Relaxed structures from a DFT study of CO adsorbed on bare rutile GeO2(110)

They can include metastable forms and reference structures, such as a clean host or a free molecule. Learned potentials proposed many of the starting structures, and made any amorphous part.

A slab (CGe48O97), relaxed in r2SCAN+rVV10 with the first 72 atoms held:
146
Lattice="10.6193 0 0 3.3333 10.0826 0 0 0 29" pbc="T T F"
O 6.471 0.84 5
O 8.796 2.521 5
O 11.121 4.201 5
O 2.828 5.881 5
O 5.153 7.562 5
O 7.479 9.242 5
Ge 5.308 0 6.067
Ge 7.633 1.681 6.067
Ge 9.959 3.361 6.067
Ge 12.284 5.041 6.067
Ge 3.99 6.722 6.067
Ge 6.316 8.402 6.067
O 8.778 0.096 6.162
O 4.163 1.584 6.163
O 11.103 1.776 6.162
O 6.489 3.264 6.163
O 2.809 3.457 6.162
O 8.814 4.944 6.163
O 5.135 5.137 6.162
O 11.139 6.625 6.163
O 7.46 6.818 6.162
O 2.846 8.305 6.163
O 9.786 8.498 6.162
O 5.171 9.986 6.163
Ge 10.618 0 6.459
Ge 2.324 1.68 6.459
Ge 4.649 3.361 6.459
Ge 6.975 5.041 6.459
Ge 9.3 6.722 6.459
Ge 11.626 8.402 6.459
O 6.47 0.84 7.44
O 8.796 2.52 7.44
O 11.121 4.2 7.44
O 2.827 5.881 7.44
O 5.153 7.561 7.44
O 7.478 9.242 7.44
O 10.617 0 8.256
O 2.323 1.68 8.256
O 4.649 3.361 8.256
O 6.974 5.041 8.256
O 9.299 6.722 8.256
O 11.625 8.402 8.256
Ge 6.47 0.84 9.282
Ge 8.795 2.52 9.282
Ge 11.121 4.2 9.282
Ge 2.827 5.881 9.282
Ge 5.152 7.561 9.282
Ge 7.478 9.242 9.282
O 8.347 0.692 9.391
O 4.593 0.988 9.39
O 10.672 2.372 9.391
O 6.918 2.668 9.39
O 2.378 4.053 9.391
O 9.244 4.349 9.39
O 4.704 5.733 9.391
O 11.569 6.029 9.39
O 7.029 7.413 9.391
O 3.276 7.71 9.39
O 9.355 9.094 9.391
O 5.601 9.39 9.39
Ge 1.161 0.84 9.512
Ge 3.486 2.52 9.512
Ge 5.811 4.201 9.512
Ge 8.137 5.881 9.512
Ge 10.462 7.562 9.512
Ge 12.788 9.242 9.512
O 10.617 -0.001 10.677
O 2.323 1.68 10.677
O 4.649 3.36 10.677
O 6.974 5.041 10.677
O 9.3 6.721 10.677
O 11.625 8.402 10.677
O 6.468 0.839 11.246
O 8.803 2.526 11.249
O 2.819 5.876 11.249
O 5.153 7.563 11.246
O 7.478 9.242 11.25
O 11.121 4.201 11.263
Ge 5.307 0 12.413
Ge 7.634 1.681 12.399
Ge 9.966 3.366 12.435
Ge 12.276 5.035 12.435
Ge 3.988 6.72 12.399
Ge 6.315 8.402 12.412
O 8.74 0.147 12.531
O 4.2 1.531 12.533
O 11.068 1.826 12.541
O 6.524 3.213 12.531
O 2.773 3.506 12.541
O 8.849 4.896 12.541
O 5.098 5.189 12.531
O 11.174 6.576 12.541
O 7.422 6.87 12.533
O 2.882 8.255 12.531
O 9.747 8.55 12.533
O 5.208 9.934 12.533
Ge 2.323 1.68 12.643
Ge 4.649 3.36 12.641
Ge 6.973 5.041 12.641
Ge 9.299 6.722 12.643
Ge 11.625 8.403 12.641
Ge 13.95 10.081 12.641
O 6.468 0.838 13.667
O 8.784 2.512 13.656
O 11.121 4.201 13.711
O 2.838 5.889 13.656
O 5.154 7.563 13.667
O 7.478 9.242 13.671
O 2.33 1.67 14.486
O 4.657 3.356 14.483
O 6.965 5.046 14.483
O 9.292 6.731 14.486
O 11.623 8.412 14.483
O 3.333 10.072 14.483
Ge 8.784 2.512 15.441
Ge 2.838 5.889 15.441
Ge 6.464 0.836 15.461
Ge 5.158 7.566 15.461
Ge 7.478 9.242 15.464
Ge 11.121 4.2 15.56
O 10.612 2.401 15.726
O 2.37 4.119 15.726
O 9.252 4.282 15.727
O 11.63 6 15.727
O 8.302 0.739 15.758
Ge 1.151 0.844 15.845
O 4.625 0.934 15.771
Ge 3.485 2.53 15.845
O 6.949 2.611 15.758
O 4.673 5.791 15.758
Ge 8.137 5.872 15.845
O 6.997 7.468 15.771
Ge 10.471 7.558 15.845
O 3.32 7.662 15.758
O 9.314 9.142 15.771
O 5.642 9.342 15.771
Ge 5.811 4.201 15.857
Ge 12.787 9.242 15.857
O 10.617 0.002 16.926
O 2.291 1.724 16.921
O 4.647 3.361 16.926
O 6.976 5.04 16.926
O 9.33 6.678 16.921
O 11.625 8.4 16.926
C 11.125 4.198 17.837
O 11.13 4.197 18.955

A slab (CGe48O97), relaxed in r2SCAN+rVV10 with the first 72 atoms held:
146
Lattice="10.6193 0 0 3.3333 10.0826 0 0 0 29" pbc="T T F"
O 6.471 0.84 5
O 8.796 2.521 5
O 11.121 4.201 5
O 2.828 5.881 5
O 5.153 7.562 5
O 7.479 9.242 5
Ge 5.308 0 6.067
Ge 7.633 1.681 6.067
Ge 9.959 3.361 6.067
Ge 12.284 5.041 6.067
Ge 3.99 6.722 6.067
Ge 6.316 8.402 6.067
O 8.778 0.096 6.162
O 4.163 1.584 6.163
O 11.103 1.776 6.162
O 6.489 3.264 6.163
O 2.809 3.457 6.162
O 8.814 4.944 6.163
O 5.135 5.137 6.162
O 11.139 6.625 6.163
O 7.46 6.818 6.162
O 2.846 8.305 6.163
O 9.786 8.498 6.162
O 5.171 9.986 6.163
Ge 10.618 0 6.459
Ge 2.324 1.68 6.459
Ge 4.649 3.361 6.459
Ge 6.975 5.041 6.459
Ge 9.3 6.722 6.459
Ge 11.626 8.402 6.459
O 6.47 0.84 7.44
O 8.796 2.52 7.44
O 11.121 4.2 7.44
O 2.827 5.881 7.44
O 5.153 7.561 7.44
O 7.478 9.242 7.44
O 10.617 0 8.256
O 2.323 1.68 8.256
O 4.649 3.361 8.256
O 6.974 5.041 8.256
O 9.299 6.722 8.256
O 11.625 8.402 8.256
Ge 6.47 0.84 9.282
Ge 8.795 2.52 9.282
Ge 11.121 4.2 9.282
Ge 2.827 5.881 9.282
Ge 5.152 7.561 9.282
Ge 7.478 9.242 9.282
O 8.347 0.692 9.391
O 4.593 0.988 9.39
O 10.672 2.372 9.391
O 6.918 2.668 9.39
O 2.378 4.053 9.391
O 9.244 4.349 9.39
O 4.704 5.733 9.391
O 11.569 6.029 9.39
O 7.029 7.413 9.391
O 3.276 7.71 9.39
O 9.355 9.094 9.391
O 5.601 9.39 9.39
Ge 1.161 0.84 9.512
Ge 3.486 2.52 9.512
Ge 5.811 4.201 9.512
Ge 8.137 5.881 9.512
Ge 10.462 7.562 9.512
Ge 12.788 9.242 9.512
O 10.617 -0.001 10.677
O 2.323 1.68 10.677
O 4.649 3.36 10.677
O 6.974 5.041 10.677
O 9.3 6.721 10.677
O 11.625 8.402 10.677
O 6.471 0.841 11.246
O 8.795 2.521 11.25
O 11.119 4.2 11.246
O 2.834 5.887 11.248
O 7.47 9.237 11.248
O 5.152 7.562 11.262
Ge 7.632 1.68 12.413
Ge 9.958 3.361 12.413
Ge 12.285 5.043 12.399
Ge 3.997 6.727 12.435
Ge 6.307 8.396 12.435
Ge 8.639 10.081 12.399
O 8.74 0.149 12.533
O 4.2 1.533 12.531
O 11.065 1.829 12.533
O 6.526 3.212 12.534
O 2.771 3.508 12.53
O 8.851 4.892 12.534
O 5.099 5.187 12.541
O 11.175 6.574 12.531
O 7.424 6.867 12.541
O 2.881 8.257 12.542
O 9.748 8.55 12.53
O 5.205 9.937 12.542
Ge 10.616 0 12.643
Ge 2.323 1.681 12.641
Ge 4.648 3.36 12.641
Ge 6.974 5.041 12.643
Ge 9.3 6.721 12.641
Ge 11.624 8.402 12.641
O 6.472 0.841 13.667
O 8.795 2.52 13.671
O 11.119 4.199 13.667
O 2.816 5.873 13.656
O 5.153 7.561 13.71
O 7.489 9.25 13.656
O 10.609 0.011 14.486
O 2.32 1.691 14.483
O 4.65 3.352 14.483
O 6.98 5.032 14.486
O 9.307 6.717 14.483
O 11.615 8.408 14.483
Ge 2.815 5.873 15.441
Ge 7.489 9.251 15.441
Ge 6.475 0.844 15.46
Ge 8.795 2.521 15.464
Ge 11.115 4.197 15.46
Ge 5.152 7.563 15.56
O 4.643 5.763 15.728
O 7.02 7.481 15.728
O 3.283 7.644 15.725
O 5.661 9.363 15.725
O 8.314 0.746 15.772
Ge 1.169 0.837 15.845
O 4.638 0.941 15.757
O 10.631 2.421 15.772
O 6.959 2.621 15.77
O 2.333 4.101 15.759
Ge 5.802 4.205 15.845
O 9.276 4.295 15.77
Ge 8.135 5.891 15.845
O 11.6 5.972 15.757
O 9.323 9.152 15.758
Ge 12.788 9.233 15.845
Ge 3.485 2.521 15.857
Ge 10.462 7.562 15.857
O 2.323 1.678 16.926
O 4.648 3.363 16.926
O 6.943 5.084 16.921
O 9.297 6.722 16.926
O 11.626 8.401 16.926
O 3.362 10.038 16.921
C 5.148 7.57 17.834
O 5.148 7.576 18.953

A slab (CGe48O97), relaxed in r2SCAN+rVV10 with the first 72 atoms held:
146
Lattice="10.6193 0 0 3.3333 10.0826 0 0 0 29" pbc="T T F"
O 6.471 0.84 5
O 8.796 2.521 5
O 11.121 4.201 5
O 2.828 5.881 5
O 5.153 7.562 5
O 7.479 9.242 5
Ge 5.308 0 6.067
Ge 7.633 1.681 6.067
Ge 9.959 3.361 6.067
Ge 12.284 5.041 6.067
Ge 3.99 6.722 6.067
Ge 6.316 8.402 6.067
O 8.778 0.096 6.162
O 4.163 1.584 6.163
O 11.103 1.776 6.162
O 6.489 3.264 6.163
O 2.809 3.457 6.162
O 8.814 4.944 6.163
O 5.135 5.137 6.162
O 11.139 6.625 6.163
O 7.46 6.818 6.162
O 2.846 8.305 6.163
O 9.786 8.498 6.162
O 5.171 9.986 6.163
Ge 10.618 0 6.459
Ge 2.324 1.68 6.459
Ge 4.649 3.361 6.459
Ge 6.975 5.041 6.459
Ge 9.3 6.722 6.459
Ge 11.626 8.402 6.459
O 6.47 0.84 7.44
O 8.796 2.52 7.44
O 11.121 4.2 7.44
O 2.827 5.881 7.44
O 5.153 7.561 7.44
O 7.478 9.242 7.44
O 10.617 0 8.256
O 2.323 1.68 8.256
O 4.649 3.361 8.256
O 6.974 5.041 8.256
O 9.299 6.722 8.256
O 11.625 8.402 8.256
Ge 6.47 0.84 9.282
Ge 8.795 2.52 9.282
Ge 11.121 4.2 9.282
Ge 2.827 5.881 9.282
Ge 5.152 7.561 9.282
Ge 7.478 9.242 9.282
O 8.347 0.692 9.391
O 4.593 0.988 9.39
O 10.672 2.372 9.391
O 6.918 2.668 9.39
O 2.378 4.053 9.391
O 9.244 4.349 9.39
O 4.704 5.733 9.391
O 11.569 6.029 9.39
O 7.029 7.413 9.391
O 3.276 7.71 9.39
O 9.355 9.094 9.391
O 5.601 9.39 9.39
Ge 1.161 0.84 9.512
Ge 3.486 2.52 9.512
Ge 5.811 4.201 9.512
Ge 8.137 5.881 9.512
Ge 10.462 7.562 9.512
Ge 12.788 9.242 9.512
O 10.617 -0.001 10.677
O 2.323 1.68 10.677
O 4.649 3.36 10.677
O 6.974 5.041 10.677
O 9.3 6.721 10.677
O 11.625 8.402 10.677
O 6.477 0.846 11.249
O 11.113 4.195 11.249
O 2.828 5.882 11.246
O 5.152 7.562 11.25
O 7.476 9.241 11.246
O 8.795 2.521 11.262
Ge 5.309 0.001 12.399
Ge 7.64 1.686 12.435
Ge 9.95 3.355 12.435
Ge 12.282 5.04 12.399
Ge 3.99 6.721 12.413
Ge 6.315 8.402 12.412
O 8.742 0.145 12.542
O 4.199 1.532 12.531
O 11.067 1.825 12.541
O 6.524 3.215 12.542
O 2.772 3.508 12.531
O 8.848 4.895 12.542
O 5.097 5.19 12.533
O 11.176 6.574 12.531
O 7.422 6.87 12.533
O 2.883 8.253 12.534
O 9.748 8.549 12.531
O 5.208 9.934 12.534
Ge 10.617 -0.001 12.643
Ge 2.324 1.68 12.641
Ge 4.647 3.361 12.641
Ge 6.973 5.041 12.643
Ge 9.299 6.722 12.641
Ge 11.625 8.401 12.641
O 6.459 0.832 13.656
O 8.795 2.52 13.711
O 11.132 4.209 13.656
O 2.829 5.883 13.667
O 5.152 7.561 13.672
O 7.476 9.24 13.667
O 2.332 1.675 14.483
O 4.639 3.366 14.483
O 6.966 5.051 14.486
O 9.297 6.732 14.483
O 11.626 8.392 14.483
O 3.338 10.072 14.486
Ge 6.458 0.832 15.441
Ge 11.132 4.209 15.441
Ge 2.833 5.885 15.461
Ge 5.152 7.562 15.464
Ge 7.472 9.238 15.46
Ge 8.795 2.52 15.56
O 8.286 0.721 15.726
O 10.664 2.439 15.726
O 6.927 2.602 15.726
O 9.304 4.32 15.726
Ge 1.159 0.85 15.845
O 4.624 0.931 15.758
O 2.347 4.11 15.759
Ge 5.812 4.191 15.845
O 4.671 5.787 15.772
Ge 8.145 5.878 15.845
O 11.614 5.982 15.758
O 6.988 7.461 15.771
O 3.316 7.662 15.772
O 9.31 9.142 15.758
Ge 12.778 9.246 15.845
O 5.633 9.336 15.771
Ge 3.486 2.52 15.858
Ge 10.462 7.562 15.858
O 10.585 0.044 16.921
O 2.321 1.681 16.926
O 4.651 3.359 16.926
O 7.005 4.997 16.921
O 9.299 6.72 16.926
O 11.624 8.404 16.926
C 8.795 2.519 17.837
O 8.797 2.521 18.955

A slab (CGe48O97), relaxed in r2SCAN+rVV10 with the first 72 atoms held:
146
Lattice="10.6193 0 0 3.3333 10.0826 0 0 0 29" pbc="T T F"
O 6.471 0.84 5
O 8.796 2.521 5
O 11.121 4.201 5
O 2.828 5.881 5
O 5.153 7.562 5
O 7.479 9.242 5
Ge 5.308 0 6.067
Ge 7.633 1.681 6.067
Ge 9.959 3.361 6.067
Ge 12.284 5.041 6.067
Ge 3.99 6.722 6.067
Ge 6.316 8.402 6.067
O 8.778 0.096 6.162
O 4.163 1.584 6.163
O 11.103 1.776 6.162
O 6.489 3.264 6.163
O 2.809 3.457 6.162
O 8.814 4.944 6.163
O 5.135 5.137 6.162
O 11.139 6.625 6.163
O 7.46 6.818 6.162
O 2.846 8.305 6.163
O 9.786 8.498 6.162
O 5.171 9.986 6.163
Ge 10.618 0 6.459
Ge 2.324 1.68 6.459
Ge 4.649 3.361 6.459
Ge 6.975 5.041 6.459
Ge 9.3 6.722 6.459
Ge 11.626 8.402 6.459
O 6.47 0.84 7.44
O 8.796 2.52 7.44
O 11.121 4.2 7.44
O 2.827 5.881 7.44
O 5.153 7.561 7.44
O 7.478 9.242 7.44
O 10.617 0 8.256
O 2.323 1.68 8.256
O 4.649 3.361 8.256
O 6.974 5.041 8.256
O 9.299 6.722 8.256
O 11.625 8.402 8.256
Ge 6.47 0.84 9.282
Ge 8.795 2.52 9.282
Ge 11.121 4.2 9.282
Ge 2.827 5.881 9.282
Ge 5.152 7.561 9.282
Ge 7.478 9.242 9.282
O 8.347 0.692 9.391
O 4.593 0.988 9.39
O 10.672 2.372 9.391
O 6.918 2.668 9.39
O 2.378 4.053 9.391
O 9.244 4.349 9.39
O 4.704 5.733 9.391
O 11.569 6.029 9.39
O 7.029 7.413 9.391
O 3.276 7.71 9.39
O 9.355 9.094 9.391
O 5.601 9.39 9.39
Ge 1.161 0.84 9.512
Ge 3.486 2.52 9.512
Ge 5.811 4.201 9.512
Ge 8.137 5.881 9.512
Ge 10.462 7.562 9.512
Ge 12.788 9.242 9.512
O 10.617 -0.001 10.677
O 2.323 1.68 10.677
O 4.649 3.36 10.677
O 6.974 5.041 10.677
O 9.3 6.721 10.677
O 11.625 8.402 10.677
O 6.472 0.841 11.249
O 11.119 4.199 11.249
O 2.827 5.881 11.249
O 5.152 7.561 11.25
O 7.478 9.242 11.249
O 8.796 2.52 11.252
Ge 5.308 0 12.41
Ge 7.635 1.681 12.418
Ge 9.956 3.359 12.418
Ge 12.283 5.041 12.41
Ge 3.99 6.721 12.413
Ge 6.315 8.401 12.413
O 8.741 0.147 12.537
O 4.2 1.532 12.534
O 11.066 1.827 12.537
O 6.525 3.213 12.536
O 2.772 3.508 12.535
O 8.85 4.894 12.536
O 5.097 5.189 12.535
O 11.176 6.574 12.534
O 7.423 6.869 12.535
O 2.882 8.253 12.534
O 9.748 8.549 12.535
O 5.208 9.934 12.534
Ge 10.617 -0.001 12.644
Ge 2.324 1.68 12.644
Ge 4.649 3.36 12.644
Ge 6.974 5.041 12.645
Ge 9.3 6.721 12.645
Ge 11.625 8.401 12.644
O 6.467 0.838 13.667
O 8.795 2.522 13.678
O 11.123 4.204 13.667
O 2.827 5.881 13.669
O 5.152 7.561 13.67
O 7.478 9.242 13.669
O 2.327 1.677 14.485
O 4.648 3.36 14.486
O 6.973 5.043 14.486
O 9.3 6.722 14.486
O 11.627 8.398 14.485
O 3.335 10.077 14.486
Ge 6.469 0.839 15.459
Ge 8.795 2.52 15.486
Ge 11.122 4.201 15.459
Ge 2.828 5.881 15.463
Ge 5.153 7.561 15.464
Ge 7.477 9.241 15.463
O 8.306 0.739 15.745
O 10.641 2.425 15.744
O 4.63 0.934 15.762
O 6.952 2.612 15.753
O 2.341 4.105 15.759
O 9.286 4.299 15.754
O 4.667 5.785 15.763
O 11.609 5.977 15.763
O 6.991 7.465 15.763
O 3.314 7.657 15.765
O 9.316 9.146 15.76
O 5.638 9.337 15.764
Ge 1.161 0.841 15.853
Ge 3.486 2.52 15.859
Ge 5.813 4.197 15.858
Ge 8.139 5.878 15.858
Ge 10.462 7.561 15.859
Ge 12.786 9.243 15.854
O 10.611 0.008 16.925
O 2.32 1.681 16.926
O 4.649 3.359 16.927
O 6.978 5.035 16.927
O 9.3 6.721 16.927
O 11.624 8.405 16.926
O 8.866 2.428 18.127
C 9.136 2.041 19.155

A slab (CGe48O97), relaxed in r2SCAN+rVV10 with the first 72 atoms held:
146
Lattice="10.6193 0 0 3.3333 10.0826 0 0 0 29" pbc="T T F"
O 6.471 0.84 5
O 8.796 2.521 5
O 11.121 4.201 5
O 2.828 5.881 5
O 5.153 7.562 5
O 7.479 9.242 5
Ge 5.308 0 6.067
Ge 7.633 1.681 6.067
Ge 9.959 3.361 6.067
Ge 12.284 5.041 6.067
Ge 3.99 6.722 6.067
Ge 6.316 8.402 6.067
O 8.778 0.096 6.162
O 4.163 1.584 6.163
O 11.103 1.776 6.162
O 6.489 3.264 6.163
O 2.809 3.457 6.162
O 8.814 4.944 6.163
O 5.135 5.137 6.162
O 11.139 6.625 6.163
O 7.46 6.818 6.162
O 2.846 8.305 6.163
O 9.786 8.498 6.162
O 5.171 9.986 6.163
Ge 10.618 0 6.459
Ge 2.324 1.68 6.459
Ge 4.649 3.361 6.459
Ge 6.975 5.041 6.459
Ge 9.3 6.722 6.459
Ge 11.626 8.402 6.459
O 6.47 0.84 7.44
O 8.796 2.52 7.44
O 11.121 4.2 7.44
O 2.827 5.881 7.44
O 5.153 7.561 7.44
O 7.478 9.242 7.44
O 10.617 0 8.256
O 2.323 1.68 8.256
O 4.649 3.361 8.256
O 6.974 5.041 8.256
O 9.299 6.722 8.256
O 11.625 8.402 8.256
Ge 6.47 0.84 9.282
Ge 8.795 2.52 9.282
Ge 11.121 4.2 9.282
Ge 2.827 5.881 9.282
Ge 5.152 7.561 9.282
Ge 7.478 9.242 9.282
O 8.347 0.692 9.391
O 4.593 0.988 9.39
O 10.672 2.372 9.391
O 6.918 2.668 9.39
O 2.378 4.053 9.391
O 9.244 4.349 9.39
O 4.704 5.733 9.391
O 11.569 6.029 9.39
O 7.029 7.413 9.391
O 3.276 7.71 9.39
O 9.355 9.094 9.391
O 5.601 9.39 9.39
Ge 1.161 0.84 9.512
Ge 3.486 2.52 9.512
Ge 5.811 4.201 9.512
Ge 8.137 5.881 9.512
Ge 10.462 7.562 9.512
Ge 12.788 9.242 9.512
O 10.617 -0.001 10.677
O 2.323 1.68 10.677
O 4.649 3.36 10.677
O 6.974 5.041 10.677
O 9.3 6.721 10.677
O 11.625 8.402 10.677
O 6.464 0.852 11.266
O 8.791 2.527 11.265
O 11.111 4.211 11.267
O 2.835 5.873 11.267
O 5.156 7.557 11.266
O 7.483 9.231 11.266
Ge 5.307 0 12.434
Ge 7.636 1.674 12.431
Ge 9.963 3.356 12.432
Ge 12.283 5.042 12.435
Ge 3.984 6.727 12.431
Ge 6.311 8.409 12.431
O 4.19 1.526 12.543
O 2.762 3.502 12.541
O 11.185 6.581 12.545
O 9.757 8.556 12.541
O 8.742 0.148 12.561
O 11.065 1.826 12.561
O 6.524 3.225 12.583
Ge 4.634 3.351 12.582
O 8.839 4.898 12.582
Ge 6.974 5.042 12.593
O 5.108 5.185 12.58
Ge 9.312 6.732 12.586
O 7.422 6.858 12.58
O 2.882 8.256 12.563
O 5.205 9.935 12.563
Ge 10.616 0.001 12.655
Ge 2.318 1.677 12.659
Ge 11.629 8.406 12.659
O 6.464 0.855 13.705
O 8.787 2.532 13.698
O 11.108 4.212 13.708
O 2.842 5.87 13.709
O 5.162 7.549 13.697
O 7.484 9.226 13.708
O 4.588 3.323 14.432
O 9.351 6.765 14.435
O 10.615 0.002 14.517
O 2.309 1.675 14.527
O 11.636 8.415 14.527
O 6.973 5.045 14.651
Ge 6.465 0.844 15.514
Ge 8.792 2.527 15.496
Ge 11.117 4.21 15.518
Ge 2.827 5.877 15.519
Ge 5.153 7.564 15.494
Ge 7.484 9.243 15.518
Ge 5.669 4.09 15.638
Ge 8.286 5.991 15.657
O 8.3 0.771 15.812
O 4.617 0.946 15.807
O 10.614 2.442 15.81
O 6.939 2.679 15.833
O 2.338 4.092 15.811
O 9.223 4.332 15.846
O 11.607 5.995 15.807
O 3.331 7.645 15.808
O 9.332 9.146 15.81
O 5.646 9.321 15.805
Ge 1.141 0.831 15.893
Ge 3.417 2.475 15.915
O 4.725 5.755 15.856
O 7.002 7.404 15.86
Ge 10.53 7.614 15.916
Ge 12.806 9.259 15.893
O 4.646 3.365 16.909
O 9.305 6.73 16.915
O 10.618 0.002 16.976
O 2.286 1.656 16.998
O 11.663 8.432 16.998
O 6.894 4.957 17.863
C 6.059 5.4 18.556
O 5.242 5.856 19.226
